First-principles data

1. PtZn3 [Pmmn], Co(Pt) center, 1 in 8: N12 (remark: doubtful: it includes the strain energy of another functional's geometry) energy of substitution 1.3 eV